Simulation summary

Within r2SCAN+rVV10, AgCl8Hg2Tl (P-1) is found to have a first-neighbor distance r(Hg–Cl) of 2.38 Å, a first-neighbor distance r(Tl–Cl) of 2.54 Å and a first-neighbor distance r(Ag–Cl) of 2.64 Å.
BaCa2F6 (C2/m) was studied in r2SCAN, where its first-neighbor distance r(Ca–F) equals 2.20 Å and its first-neighbor distance r(Ba–F) equals 2.62 Å.
V4Sn2CN (P-3m1) was studied in r2SCAN, where its first-neighbor distance r(V–N) equals 2.04 Å, its first-neighbor distance r(V–C) equals 2.06 Å and its first-neighbor distance r(V–Sn) equals 2.88 Å.
Within r2SCAN, BHo5Si3 (P6_3/mcm) is found to have a first-neighbor distance r(Ho–B) of 2.57 Å and a first-neighbor distance r(Ho–Si) of 2.95 Å.
Within r2SCAN, AlIn2La9 (P4/mmm) is found to have a first-neighbor distance r(La–Al) of 3.52 Å, a shortest La–La distance of 3.52 Å and a first-neighbor distance r(La–In) of 3.57 Å.
Within r2SCAN, Hf2N (R-3m) is found to have a first-neighbor distance r(Hf–N) of 2.24 Å.
Within r2SCAN, O8TeTlV2 (C2/m) is found to have a first-neighbor distance r(V–O) of 1.61 Å, a first-neighbor distance r(Te–O) of 1.98 Å and a first-neighbor distance r(Tl–O) of 2.92 Å.
NaTlCdTe2 (C2/m) was studied in r2SCAN+rVV10, where its first-neighbor distance r(Cd–Te) equals 2.87 Å, its first-neighbor distance r(Na–Te) equals 3.05 Å and its first-neighbor distance r(Tl–Te) equals 3.33 Å.
Ti4InSn (C2/m) was studied in r2SCAN, where its shortest Ti–Ti distance equals 2.83 Å, its first-neighbor distance r(Ti–Sn) equals 2.91 Å and its first-neighbor distance r(Ti–In) equals 2.92 Å.
Within r2SCAN, CsAlCr2O8 (C2/m) is found to have a first-neighbor distance r(Cr–O) of 1.60 Å, a first-neighbor distance r(Al–O) of 1.89 Å and a first-neighbor distance r(Cs–O) of 3.16 Å.
Within r2SCAN, MgPt2SrZr (I-4m2) is found to have a first-neighbor distance r(Mg–Pt) of 2.71 Å, a shortest Pt–Pt distance of 2.71 Å, a first-neighbor distance r(Zr–Pt) of 2.71 Å and a first-neighbor distance r(Sr–Pt) of 3.39 Å.
Cu4Si3Y2Zn (P-4m2) was studied in r2SCAN, where its first-neighbor distance r(Cu–Si) equals 2.30 Å, its first-neighbor distance r(Cu–Zn) equals 2.41 Å and its first-neighbor distance r(Y–Si) equals 3.03 Å.
Within r2SCAN+rVV10, Bi3Y5 (Pnma) is found to have a first-neighbor distance r(Y–Bi) of 3.07 Å.
Te3Zr2 (C2/c) was studied in r2SCAN+rVV10, where its first-neighbor distance r(Zr–Te) equals 2.85 Å.
Within r2SCAN+rVV10, Au2Cl2Cs6I (C2/m) is found to have a first-neighbor distance r(Cs–Cl) of 3.46 Å, a first-neighbor distance r(Cs–Au) of 3.55 Å and a first-neighbor distance r(Cs–I) of 3.74 Å.
Within r2SCAN, Fe3CoPt12 (P4/mmm) is found to have a first-neighbor distance r(Fe–Pt) of 2.72 Å and a first-neighbor distance r(Co–Pt) of 2.74 Å.
Within r2SCAN, lanthanum magnesium titanate (P2_1/c) is found to have a first-neighbor distance r(Ti–O) of 1.96 Å, a first-neighbor distance r(Mg–O) of 2.07 Å and a first-neighbor distance r(La–O) of 2.40 Å.
Within r2SCAN+rVV10, S4TaZr (P2/m) is found to have a first-neighbor distance r(Ta–S) of 2.47 Å and a first-neighbor distance r(Zr–S) of 2.55 Å.
Within r2SCAN, CsCmMo2O8 (Pccm) is found to have a first-neighbor distance r(Mo–O) of 1.72 Å, a shortest Cm–O bond length of 2.37 Å and a first-neighbor distance r(Cs–O) of 3.13 Å.
Within r2SCAN, CaSr15 (P4/mmm) is found to have a first-neighbor distance r(Sr–Ca) of 4.21 Å and a shortest Sr–Sr distance of 4.21 Å.
Within r2SCAN+rVV10, Pu2Rb3S6Y (C2/m) is found to have a first-neighbor distance r(Y–S) of 2.77 Å, a first-neighbor distance r(Pu–S) of 2.82 Å and a first-neighbor distance r(Rb–S) of 3.31 Å.
Within r2SCAN, In3Mg2Sr3 (Immm) is found to have a first-neighbor distance r(Mg–In) of 3.01 Å, a first-neighbor distance r(Sr–Mg) of 3.38 Å and a first-neighbor distance r(Sr–In) of 3.48 Å.
Within r2SCAN, Ga4IrLa2Rh (Amm2) is found to have a first-neighbor distance r(Ir–Ga) of 2.60 Å, a first-neighbor distance r(Rh–Ga) of 2.60 Å, a first-neighbor distance r(La–Rh) of 2.85 Å and a first-neighbor distance r(La–Ir) of 2.90 Å.
Within r2SCAN, AlOZr3 (Cmcm) is found to have a first-neighbor distance r(Zr–O) of 2.29 Å and a first-neighbor distance r(Zr–Al) of 2.83 Å.